Q: What does PBEsol+U give for Zn2SnSe3S (Cm)?
A: The reciprocal of the direction-averaged inverse hole effective mass is 0.348 m0.